DFT results

crystal & symmetry & system & theory & remark & result & experimental value \\
\hline
TiSnSSe3 & Cm & +2% biaxial strain in the (100) plane, other dimensions held & r²SCAN+D3(BJ) & - & average nearest-neighbour interatomic distance 2.564 angstrom; distance from titanium to the closest atom in its first coordination shell 2.405 angstrom; largest Ti–ligand distance in the first coordination shell 2.658 angstrom & - \\
Sc3Sn & Pm-3m & - & MACE-MPA-0 (machine-learned potential) & - & atomic volume 23 Å^3/atom & - \\
OTi$_{3}$Zr & Pm$\bar{3}$m & - & DFT-HSE06 & - & electronic DOS in a window of about ±0.2 eV centered on the Fermi energy 0.460 states/eV per atom & - \\
InNi$_{2}$U & Fm$\bar{3}$m & (001) in-plane biaxial strain of +1.2% & r²SCAN+rVV10 & - & electronic DOS in a window of about ±0.2 eV centered on the Fermi energy 1.399 states/eV per atom; average band velocity magnitude at E$_{F}$ 1.932 10⁵ m/s; strain energy 3.774 meV per atom; average in-plane stress (σ$_{xx}$ + σ$_{yy}$)/2 (tensile > 0) 3.030 GPa & - \\
VWS3Se & P3m1 & at 6 GPa & HISS & - & magnetic moment 0.2 μB/atom & - \\
Br$_{6}$NiSr & R$\bar{3}$ & - & DFT-r2SCAN & - & atomic volume 29 Å^3/atom & - \\
Na$_{2}$PtS$_{2}$ & Immm & [010] axis strained uniaxially by -1.6% & DFT-PBEsol & doubtful & average electron effective mass 0.39 m0 & - \\
AlNaSe$_{2}$ & I4/mcm & - & DD-r²SCANH & - & theoretical E$_{gap}$ 4.0 eV & - \\
hcp Ni & - & sheared by +1.5% between the [0001] and [1$\bar{1}$00] axes & DFT-r2SCAN & - & theoretical E$_{gap}$ 0.0 eV & unstrained Ni (phase not stated): band gap = 0 eV (a metal, no gap) \\
Hf$_{3}$S$_{2}$SeTe$_{3}$ & R3 & - & BEEF-vdW & - & spectral reflectance at 589 nm 28.39 %; RI at 589 nm 2.052; extinction coefficient κ (λ = 589 nm) 1.465; RI at 193 nm 1.863; extinction coefficient κ (λ = 193 nm) 1.647 & - \\
AuHfMn & I4mm & - & DFT (LDA) & not the ground state & electronic DOS in a window of about ±0.4 eV centered on the Fermi energy 0.940 states/eV per atom; highest spin moment of any atom 2.870 μ_B & - \\
Hg$_{2}$Pb$_{2}$Te$_{5}$Zn & I$\bar{4}$m2 & using the Cd$_{2}$Hg$_{2}$ZnTe$_{5}$ cell parameters & mTASK & - & average electron effective mass 0.35 m0 & - \\